According to DD-r2SCANH with spin-orbit coupling, CuMgBe2AlO5 (R3m) has a calculated Eg of 4.6 eV.

At the r²SCAN level, KO2 (Immm) shows a mass density of 2.34 g/cm3, a formation energy with respect to competing phases of -63 meV per atom and an energy of cohesion of 3.12 eV per atom. Measurements on KO2 (I4/mmm) find a density of 2.158 g/cm³ (293 K).

According to r²SCAN, Eu6ClF13 (P3) (remark: the magnetic order is undecided) has a maximum local magnetic moment of 6.48 Bohr magnetons, a saturation magnetisation μ_0M_s of 1.42 T, an absolute value of the spin polarization at EF of 100 % and an energy of the lowest non-ferromagnetic order relative to the ferromagnetic state of 0.0 meV per magnetic atom.

At the r²SCAN level, La2Si3 (Cmcm) shows a G of 46 GPa and an E of 115 GPa.